DFT results

| compound | symmetry | system | theory | distance between Fe and its closest neighboring atom at the core [Å] | Löwdin atomic charge of Fe at the dislocation core [e] | Hirshfeld-projected atomic moment of iron at the dislocation core [μB] | distance r from the core center, most stable site [Å] | excess Voronoi volume of its most stable site in the clean dislocation core [%] |
|---|---|---|---|---|---|---|---|---|
| cubic W | Im-3m | Fe_W at the 1/2⟨111⟩ screw dislocation, b = 1/2⟨111⟩, line direction ⟨111⟩, defect spacing of 8.2 Å along the line | DFT (PBEsol) | 2.61 | 0.46 | 1.92 | 1.5 | 3.4 |